DFT results

| compound | system | functional | remark | (0/-2) charge transition level above the VBM of monolayer MoS2 [eV] | (0/-2) CTL below the CBM of monolayer MoS2 [eV] | 0/-2 CTL referenced to the VBM of amorphous HfO2 [eV] | conduction band minimum of amorphous HfO2 minus the (0/-2) charge transition level [eV] |
|---|---|---|---|---|---|---|---|
| interstitial O atom close to the interface of amorphous HfO2 with single-layer MoS2 | 0.2 Å into the monolayer MoS2 from interface 2, bonded to 1 Hf + 1 S at charge 0, bonded to 1 H + 2 Hf at charge -2 | HSE06+D3(BJ) | one site in one model; the defect moves or rebonds away from this site; its depth differs with its charge; this method missed its lab check | 1.93 | 0.19 | 2.84 | 2.71 |